First-principles data

DFT (LDA) predicts that rutile-type molybdenum dioxide has a formation energy from the elements of -2.32 eV/atom. In experiments on MoO2 (P42/mnm), the formation enthalpy is -130 kcal/mol (tetragonal, TiO2 type, 298 K). DFT-PBE gives a neutral S vacancy in ZrSSe (Imma) (24-atom cell, from the pure elements) a defect formation enthalpy ΔHf of 2.75 eV. SevenNet-l3i5 (machine-learned potential) predicts that xenotime YPO4 (I41/amd) has a C44 of 66.18 GPa, a ν_VRH of 0.313, a longitudinal wave velocity of the polycrystalline aggregate of 7.139 km/s, an aggregate shear-wave velocity VS of 3.726 km/s and a θD from elastic constants of 537.3 K. TPSS gives a Hf substitutional on Ti (next to 3 C and 3 N) in Ti3CN2 (No. 164) (1 of 12 replaced) (remark: doubtful: it includes the strain energy of another functional's geometry) a ΔE_sub of 0.13 eV.